First-principles data

With r2SCAN meta-GGA, we obtain for trigonal C1 Hf2 N3 Zr2 in P3m1 (biaxially strained by +1.5% in the (0001) plane) an electronic density of states near the Fermi level (within about 0.2 eV) of 0.243 states/eV per atom, a ΔE vs. the undeformed cell of 9.700 meV atom⁻¹ and an average of the two in-plane principal stresses (tension taken as positive) of 8.834 GPa. Calculations on tetragonal Nb2 Ni1 in I4/mcm with DFT-LDA yield an electronic density of states near the Fermi level (within about 0.2 eV) of 1.218 states/eV per atom. Calculations on rhombohedral Al1 Ba1 Co1 Zn1 in R3m with vdW-DF yield an electronic density of states near the Fermi level (within about 0.2 eV) of 0.809 states/eV per atom and an average electron speed at the Fermi level of 3.183 10⁵ m/s. Calculations on NiAs-type MoN in P63/mmc (+3.6% shear, axes [11-20] and [1-100]) with MS2 yield an electronic density of states near the Fermi level (within about 0.2 eV) of 0.469 states/eV per atom and an average electron speed at the Fermi level of 6.907 10⁵ m/s. Calculations on tetragonal Ag1 As1 Li1 Mn1 Te4 in I-4 with AM05 yield an electronic density of states near the Fermi level (within about 0.2 eV) of 0.232 states/eV per atom, a near-E_F spin polarization of 17.68 % and a maximum local spin moment of 3.943 Bohr magnetons. With GGA-PBEsol, we obtain for rhombohedral Mo3 Nb1 Ta2 in R-3m an electronic density of states near the Fermi level (within about 0.2 eV) of 0.746 states/eV per atom, a G_VRH of 70.36 GPa, a Hill-averaged Young's modulus of 191.9 GPa, an elastic constant C11 of 339.4 GPa, an elastic constant C12 of 200.5 GPa and an elastic constant C13 of 175.8 GPa. With revTPSS, we obtain for Sr3PtIn3Sn2 in P-62m (+1% uniaxial strain along [0001]) an electronic density of states near the Fermi level (within about 0.2 eV) of 0.379 states/eV per atom. Calculations on Sr2ZrTaO6 in Fm-3m with r2SCAN+SOC yield an electronic density of states near the Fermi level (within about 0.2 eV) of 0.197 states/eV per atom. With N12, we obtain for tetragonal Al4 Co1 Cu3 in P4/mmm an electronic density of states near the Fermi level (within about 0.2 eV) of 0.317 states/eV per atom, a near-E_F spin polarization of -18.18 % and a maximum local spin moment of 0.411 Bohr magnetons. Calculations on trigonal Ba1 Cu2 Mg1 P2 in P-3m1 with rSCAN yield an electronic density of states near the Fermi level (within about 0.2 eV) of 0.078 states/eV per atom. With r2SCAN meta-GGA, we obtain for orthorhombic Cu5 Hg1 in Amm2 an electronic density of states near the Fermi level (within about 0.2 eV) of 0.271 states/eV per atom and a ΔE relative to P-62m of 32.52 meV atom⁻¹. Calculations on B19 MoRh (+2.4% axial strain along [100] at fixed cross-section) with WC yield an electronic density of states near the Fermi level (within about 0.2 eV) of 0.806 states/eV per atom and an average electron speed at the Fermi level of 5.057 10⁵ m/s.